First-principles data

Crystal & Symmetry & Method & Result \\
\hline
monoclinic C2H8Cl5Hg2N & P2_1/c, No. 14 & r²SCAN+rVV10 & energy above the convex hull 42 meV per atom; crystal binding energy relative to isolated atoms 3.15 eV per atom; ρ_calc 3.82 g/cm3; ΔHf (incl. SOC) -0.544 eV per atom \\
tetragonal Am1 Li3 O4 & I4/mmm, No. 139 & DFT (r2SCAN) & formation energy -2.37 eV per atom \\